First-principles data

r2SCAN, for the best-conducting or the mean polarisation run on intermetallic ScOs2Ga in Fm-3m, no. 225 finished: lowest plasmon energy for the electric field along the most conductive direction or averaged over directions = 2.07 eV
r2SCAN, for the best-conducting or the mean polarisation run on Al5SiP4 in R3m, no. 160 (remark: above a zero of ε1 at 0.85 eV that is too damped to count) finished: lowest plasmon energy for the electric field along the most conductive direction or averaged over directions = 16.84 eV
r2SCAN, for the best-conducting or the mean polarisation run on Li3CuS8 (lithium copper sulfide) in Pc, no. 7 (remark: above a zero of ε1 at 1.36 eV that is too damped to count) finished: lowest plasmon energy for the electric field along the most conductive direction or averaged over directions = 19.93 eV
r2SCAN, for the best-conducting or the mean polarisation run on intermetallic Ca3Pd in Pnma, no. 62 (remark: above a zero of ε1 at 5.30 eV that is too damped to count) finished: lowest plasmon energy for the electric field along the most conductive direction or averaged over directions = 8.96 eV
r2SCAN, for the best-conducting or the mean polarisation run on intermetallic La2Cd17 in R-3m, no. 166 finished: lowest plasmon energy for the electric field along the most conductive direction or averaged over directions = 8.68 eV
PBEsol, for the best-conducting or the mean polarisation run on K2Li2Ba4Ag4Po3Te9 in Pmm2, no. 25, wavelength: 633, thickness: 10 finished: lowest plasmon energy for the electric field along the most conductive direction or averaged over directions = 1.87 eV
r2SCAN, for the best-conducting or the mean polarisation run on Sc4CO3 in Pm-3m, no. 221 finished: lowest plasmon energy for the electric field along the most conductive direction or averaged over directions = 2.20 eV
r2SCAN, for the best-conducting or the mean polarisation run on Zr2CN in P63/mmc, no. 194 (remark: above a zero of ε1 at 1.79 eV that is too damped to count) finished: lowest plasmon energy for the electric field along the most conductive direction or averaged over directions = 14.37 eV
r2SCAN, for the best-conducting or the mean polarisation run on intermetallic Li2Cu5Zn5 in P3m1, no. 156 (remark: above a zero of ε1 at 2.92 eV that is too damped to count) finished: lowest plasmon energy for the electric field along the most conductive direction or averaged over directions = 12.89 eV
r2SCAN, for the best-conducting or the mean polarisation run on tantalum monosulfide in P-6m2, no. 187 finished: lowest plasmon energy for the electric field along the most conductive direction or averaged over directions = 2.09 eV
PBEsol, for the best-conducting or the mean polarisation run on intermetallic CdIn in I41md, no. 109, wavelength: 633, thickness: 10 finished: lowest plasmon energy for the electric field along the most conductive direction or averaged over directions = 8.77 eV
r2SCAN, for the best-conducting or the mean polarisation run on RbIr2B2 (rubidium iridium boride) in I4/mmm, no. 139 finished: lowest plasmon energy for the electric field along the most conductive direction or averaged over directions = 1.10 eV
r2SCAN+rVV10, for the best-conducting or the mean polarisation run on La2TeBr2 in R-3m, no. 166 (remark: above a zero of ε1 at 1.58 eV that is too damped to count) finished: lowest plasmon energy for the electric field along the most conductive direction or averaged over directions = 2.51 eV
r2SCAN+rVV10, for the best-conducting or the mean polarisation run on Li7Mg6Pd6AgSn7 in R3, wavelength: 633, thickness: 10 finished: lowest plasmon energy for the electric field along the most conductive direction or averaged over directions = 2.11 eV
r2SCAN, for the best-conducting or the mean polarisation run on CsBa7Ta4Nb4O24 in P4mm, no. 99 finished: lowest plasmon energy for the electric field along the most conductive direction or averaged over directions = 2.09 eV
r2SCAN, for the best-conducting or the mean polarisation run on Sr2TaO4 (strontium tantalum oxide) in I4/mmm, no. 139 finished: lowest plasmon energy for the electric field along the most conductive direction or averaged over directions = 2.13 eV
r2SCAN, for the best-conducting or the mean polarisation run on LaSm2Th4N7 (lanthanum samarium thorium nitride) in R-3m, no. 166 finished: lowest plasmon energy for the electric field along the most conductive direction or averaged over directions = 2.08 eV
r2SCAN, for the best-conducting or the mean polarisation run on Li19Cu2Zn3Si8 (lithium copper zinc silicide) in R3m, no. 160 (remark: above a zero of ε1 at 1.29 eV that is too damped to count) finished: lowest plasmon energy for the electric field along the most conductive direction or averaged over directions = 14.40 eV
r2SCAN, for the best-conducting or the mean polarisation run on pentacopper silicide in P-62m, no. 189 (remark: above a zero of ε1 at 4.83 eV that is too damped to count) finished: lowest plasmon energy for the electric field along the most conductive direction or averaged over directions = 17.16 eV
r2SCAN, for the best-conducting or the mean polarisation run on Ta3S4 (tantalum sulfide) in P63/m, no. 176 (remark: above a zero of ε1 at 0.92 eV that is too damped to count) finished: lowest plasmon energy for the electric field along the most conductive direction or averaged over directions = 22.08 eV
r2SCAN+rVV10, for the best-conducting or the mean polarisation run on LiCu2InS4 (lithium copper indium sulfide) in I-4, no. 82 finished: lowest plasmon energy for the electric field along the most conductive direction or averaged over directions = 1.89 eV
r2SCAN, for the best-conducting or the mean polarisation run on CuRe2O6 (copper rhenium oxide) in Immm, no. 71 finished: lowest plasmon energy for the electric field along the most conductive direction or averaged over directions = 3.14 eV
r2SCAN, for the best-conducting or the mean polarisation run on In3W5O15 (indium tungsten oxide) in P4/mbm, no. 127 finished: lowest plasmon energy for the electric field along the most conductive direction or averaged over directions = 1.81 eV
r2SCAN, for the best-conducting or the mean polarisation run on La2AlBr3 in P-3m1 (remark: above a zero of ε1 at 1.01 eV that is too damped to count) finished: lowest plasmon energy for the electric field along the most conductive direction or averaged over directions = 9.64 eV
r2SCAN, for the best-conducting or the mean polarisation run on LuSnSe (lutetium tin selenide) in P4/nmm, no. 129 (remark: above a zero of ε1 at 2.45 eV that is too damped to count) finished: lowest plasmon energy for the electric field along the most conductive direction or averaged over directions = 16.47 eV
r2SCAN, for the best-conducting or the mean polarisation run on Ba4Bi3CdO12 in R-3c, wavelength: 555, thickness: 200 finished: lowest plasmon energy for the electric field along the most conductive direction or averaged over directions = 1.06 eV, photon energy at which the interband ε_2 reaches 1 for the best-conducting or the mean polarization = 0.84 eV
r2SCAN+rVV10, for the best-conducting or the mean polarisation run on CaY3Te3I2 in P3m1, no. 156 (remark: above a zero of ε1 at 2.00 eV that is too damped to count) finished: lowest plasmon energy for the electric field along the most conductive direction or averaged over directions = 15.65 eV
r2SCAN, for the best-conducting or the mean polarisation run on intermetallic CaAu in Cmcm, no. 63 (remark: above a zero of ε1 at 2.37 eV that is too damped to count) finished: lowest plasmon energy for the electric field along the most conductive direction or averaged over directions = 8.15 eV
r2SCAN, for the best-conducting or the mean polarisation run on MgCo2Ti9I6 in Pmm2, wavelength: 555, thickness: 200 (remark: above a zero of ε1 at 0.27 eV that is too damped to count) finished: lowest plasmon energy for the electric field along the most conductive direction or averaged over directions = 16.36 eV
r2SCAN, for the best-conducting or the mean polarisation run on Ta2Ni3Si Laves phase (remark: above a zero of ε1 at 1.88 eV that is too damped to count) finished: lowest plasmon energy for the electric field along the most conductive direction or averaged over directions = 21.59 eV
r2SCAN+rVV10, for the best-conducting or the mean polarisation run on Sc3As2S in Immm finished: lowest plasmon energy for the electric field along the most conductive direction or averaged over directions = 1.16 eV
r2SCAN, for the best-conducting or the mean polarisation run on rhodium monotelluride in P63/mmc, no. 194 (remark: above a zero of ε1 at 3.02 eV that is too damped to count) finished: lowest plasmon energy for the electric field along the most conductive direction or averaged over directions = 7.03 eV